Computed values

Task: estimate the r2SCAN meta-GGA result for tetragonal GaNb₅Ge₂ (I4/mcm, #140).
Answer: Nb 4d electron count per atom (filled states) 4.3, occupied Nb 4d band centre relative to EF -2.23 eV, Ga 4s electron count per atom (filled states) 1.1, occupied Ga 4s band centre relative to EF -7.09 eV, Ga 4p electron count per atom (filled states) 2.4 and occupied Ga 4p band centre relative to EF -2.58 eV

Q: What does r2SCAN+rVV10 give for hexagonal PbTe (lead telluride) (P6₃/mmc, #194)?
A: The Pb 6s electron count per atom (filled states) is 1.9, the DOS-weighted average of E − E_VBM over occupied Pb 6s states is -7.68 eV, the Pb 6p electron count per atom (filled states) is 1.8, the Te 5s electron count per atom (filled states) is 1.8, the DOS-weighted average of E − E_VBM over occupied Te 5s states is -10.58 eV and the Te 5p electron count per atom (filled states) is 4.4.

Task: estimate the r2SCAN meta-GGA result for BaCeO3 (Imma).
Answer: Ba 5p electron count per atom (filled states) 5.9, DOS-weighted average of E − E_VBM over occupied Ba 5p states -10.81 eV, Ce 5d electron count per atom (filled states) 1.5, DOS-weighted average of E − E_VBM over occupied Ce 5d states -2.23 eV, Ce 4f electron count per atom (filled states) 0.9 and DOS-weighted average of E − E_VBM over occupied Ce 4f states -0.95 eV

Task: estimate the r2SCAN+rVV10 result for Na3IBr2 (Immm).
Answer: I 5p electron count per atom (filled states) 5.7, DOS-weighted average of E − E_VBM over occupied I 5p states -0.94 eV, Br 4p electron count per atom (filled states) 5.7 and DOS-weighted average of E − E_VBM over occupied Br 4p states -1.54 eV

Task: estimate the r2SCAN meta-GGA result for rhombohedral GaNi₈Sc₃ (R3m, #160).
Answer: Sc 3d electron count per atom (filled states) 2.0, occupied Sc 3d band centre relative to EF -2.47 eV, Ni 3d electron count per atom (filled states) 8.9, occupied Ni 3d band centre relative to EF -2.09 eV, Ga 4s electron count per atom (filled states) 1.3 and occupied Ga 4s band centre relative to EF -7.13 eV

Q: What does r2SCAN+U give for BaLaMn2O5 (P4/mmm)?
A: The Mn 3d electron count per atom (filled states) is 5.1, the occupied Mn 3d band centre relative to EF is -3.86 eV, the O 2p electron count per atom (filled states) is 5.1 and the occupied O 2p band centre relative to EF is -3.72 eV.

Q: What does r2SCAN meta-GGA give for monoclinic Au₃Ba₆Br₂ (C2/m, #12)?
A: The Ba 5p electron count per atom (filled states) is 6.0, the occupied Ba 5p band centre relative to EF is -14.66 eV, the Au 5d electron count per atom (filled states) is 9.8, the occupied Au 5d band centre relative to EF is -4.85 eV, the Br 4p electron count per atom (filled states) is 5.8 and the occupied Br 4p band centre relative to EF is -5.58 eV.

Task: estimate the r2SCAN meta-GGA result for La5Pt2Al3 (Cmcm).
Answer: Al 3p electron count per atom (filled states) 2.1 and occupied Al 3p band centre relative to EF -1.76 eV